Hf2Zn in I4/mmm, (103) surface | DFT-r2SCAN | surface formation energy 1.91 J/m^2
WSeS in P-3m1 | optB86b-vdW | mean atomic volume 19.3 Å^3/atom